First-principles data

Within r2SCAN+rVV10, orthorhombic Hf5Pt4Sb (Pmmn, No. 59) (spin polarization neglected) is found to have a formation energy from the elements of -1.0 eV per atom.
Within r2SCAN, rhombohedral Ra3Pd8 (R3m, No. 160) is found to have a cell volume per atom of 23 Å³/atom.